[DFT-r2SCAN] Mg3ZnO4 in P3m1, No. 156, ε_biax = -0.75% in the (0001) plane: out-of-plane strain normal to (0001) = 0.592 %
[HSEsol] GaAl4Sb5 in I-4m2, No. 119: calculated bandgap = 1.4 eV; vs experiment: Al0.8Ga0.2Sb (alloy, F-43m): band gap 1.49 eV (300 K, cast ingot, p-type 8.6e17 to 2.8e18 cm-3, optical)
[MACE-MPA-0 (machine-learned potential)] SrCa4S5 in C2/m, No. 12 (remark: without LO-TO splitting): highest phonon wavenumber at q = 0 (without LO–TO splitting) = 256 cm-1
[r2SCAN+rVV10] ScRhPt2 in P4/mmm, No. 123: formation energy from the elements = -1.0 eV per atom
[DFT (LDA)] AsSO3F in P21/m, No. 11: m_h* (harmonic average over directions) = 1.439 m₀
[MACE-MPA-0 (machine-learned potential)] LuCuO2 in R-3m, No. 166, ε_biax = -1% in the (10-10) plane (remark: without LO-TO splitting): highest phonon wavenumber at q = 0 (without LO–TO splitting) = 642 cm-1
[DFT-r2SCAN] InScMo2O8 in P-3m1 (remark: doubtful: two programs disagree under PBEsol): refractive index difference n_e − n_o = -0.113
[vdW-DF3-opt1] BSi2P in I-42d, at 2 GPa (remark: without LO-TO splitting): highest phonon wavenumber at q = 0 (without LO–TO splitting) = 770 cm-1
[DFT-r2SCAN] Ga6P3Sb2As in Cm, No. 8: average volume per atom = 23 Å3/atom
[DFT-r2SCAN] Au3Cu5 in Cmmm, No. 65, at p = 6 GPa (remark: without LO-TO splitting): highest phonon wavenumber at q = 0 (without LO–TO splitting) = 224 cm-1
[PET-OMAD-S (machine-learned potential)] Al5AsSb4 in R3m, No. 160: elastic tensor component C44 = 26.17 GPa, Poisson's ratio (Hill) = 0.268, empirically predicted hardness H_V = 4.431 GPa, polycrystalline longitudinal sound velocity = 4.719 km/s, speed of sound (shear waves, polycrystal) = 2.657 km/s, Debye temperature from elastic wave velocities = 290.4 K
[optB88-vdW] KGaGeSe3S in P1, No. 1: mixing energy relative to KGaGeS4 and KGaGeSe4 in the I-4 structure = 2.376 meV/atom